{"formula": "K2LiBi", "sg": "P6/mmm", "xc": "r2SCAN meta-GGA", "formation energy [eV per atom]": -0.46}
{"formula": "PuMn2Ge2", "sg": "I4/mmm", "xc": "r2SCAN meta-GGA", "largest atomic moment [μB]": 5.06, "magnetisation [T]": 0.00, "size of the spin polarisation at Fermi level [%]": 0.0, "lead of parallel spins over the best other order [meV per magnetic atom]": -127}
{"formula": "TlAg3S2", "sg": "P-3m1", "xc": "HSEsol", "calculated band gap [eV]": 1.71}
{"formula": "cubic Ag₄MoO₄", "sg": "F4̄3m, no. 216", "xc": "r2SCAN meta-GGA", "calculated band gap [eV]": 2.61}
{"formula": "KTlO2", "sg": "R-3m", "xc": "rev-vdW-DF2", "formation energy [eV per atom]": -1.17}
{"formula": "Na3Si5B3O16", "sg": "P21", "xc": "r2SCAN meta-GGA", "density [g/cm³]": 2.70, "energy above competing phases [meV/atom]": 23, "cohesive energy [eV/atom]": 6.12}
{"formula": "triclinic Co₃PdF₁₂", "sg": "P1̄, no. 2", "xc": "r2SCAN+U", "net magnetic moment [μB per atom]": 0.19}
{"formula": "orthorhombic AgIrF₇", "sg": "Imma, no. 74", "xc": "r2SCAN meta-GGA", "density [g/cm³]": 4.80, "cohesive energy [eV/atom]": 3.34, "states at Fermi level [per eV per atom]": 0.60}
{"formula": "orthorhombic MgCoMnF₆", "sg": "Cmm2, no. 35", "xc": "r2SCAN+U", "density [g/cm³]": 3.91, "energy above competing phases [meV/atom]": 5}
{"formula": "rhombohedral Na₂GeIrO₆", "sg": "R3, no. 146", "xc": "r2SCAN meta-GGA", "density [g/cm³]": 5.70, "energy above competing phases [meV/atom]": 8, "cohesive energy [eV/atom]": 4.47}
{"formula": "VRhPt", "sg": "Cmmm", "xc": "r2SCAN meta-GGA", "density [g/cm³]": 13.72, "cohesive energy [eV/atom]": 5.80, "states at Fermi level [per eV per atom]": 0.60}
{"formula": "tetragonal Tl₂AgCuTe₄", "sg": "I4̄, no. 82", "xc": "r2SCAN meta-GGA", "density [g/cm³]": 6.79, "energy above competing phases [meV/atom]": 27, "cohesive energy [eV/atom]": 2.67, "states at Fermi level [per eV per atom]": 0.031}